DFT results

HSE03 gives LiGaTe₂ (No. 156) (in the unit cell of LiAlTe₂) a computed E_g^dir of 0.851 eV. In the lab, unstrained LiGaTe2 (chalcopyrite, I-42d) shows a band gap of 2.31 eV. M06 gives Rb₂Sr₂AsSb (No. 99) a computed E_g^dir of 2.297 eV. DD-r²SCANH gives BaCa₃O₄ (No. 65) a computed E_g^dir of 5.402 eV. vdW-DF-cx predicts that ZnGeO3 (Amm2) has a computed E_g^dir of 1.475 eV.